Simulation summary

MnH2Te2 (C2/m) | r2SCAN+rVV10 | mean Mn Bader volume: 12.0 Å^3 | mean H Bader volume: 10.1 Å^3 | mean Te Bader volume: 38.3 Å^3
PtCr2Te6 (P-31m) | r2SCAN+rVV10 | ρ × λ (worst axis): 55.1 ×10⁻¹⁶ Ω m²
C1 La4 N1 (P2/m, monoclinic) | r2SCAN+rVV10 | occupation n_5d per La atom: 2.0 | La 5d-band center vs. EF (occupied states): -1.79 eV | occupation n_4f per La atom: 0.2 | La 4f-band center vs. EF (occupied states): -1.94 eV | occupation n_2p per C atom: 2.9 | C 2p-band center vs. EF (occupied states): -2.06 eV
Ta3NbMn4 (Pmmm) | r²SCAN | electronic density of states at the Fermi level N(EF): 0.23 per eV per atom
B2 W1 Zr1 (Amm2, orthorhombic) | r²SCAN | DOS(EF) (with SOC): 0.17 per eV per atom | E_coh (SOC): 7.03 eV atom⁻¹
K2Cr3S6 (C2/m) | r²SCAN | shortest Cr–S distance: 2.41 Å | shortest K–S distance: 3.14 Å
Al1 Au2 Ba6 (Immm, orthorhombic) | r²SCAN | DOS(EF) (with SOC): 0.79 per eV per atom
Cr1 Mg14 Sn1 (Amm2, orthorhombic) | r²SCAN | computed E_gap: 0.00 eV
Cu1 K3 O2 (P4_12_12, tetragonal) | r²SCAN | B/G: 2.16 | longitudinal sound velocity: 4.29 km/s | transverse elastic wave velocity vt: 2.29 km/s | vm: 2.56 km/s | Debye temperature θD: 280 K | theoretical minimum κL: 0.67 W/mK
Ag1 C2 Na1 (P4/mmm, tetragonal) | r²SCAN | ΔEf: 0.37 eV atom⁻¹
FeGa3 (P42/mnm) | r²SCAN | energy spacing of the two uppermost valence bands: 0.00 eV
PdPtGe4 (Pnc2) | r²SCAN | reflectance (λ = 450 nm): 56 % | reflectance (λ = 550 nm): 53 % | reflectance (λ = 633 nm): 55 % | reflectance (λ = 650 nm): 56 %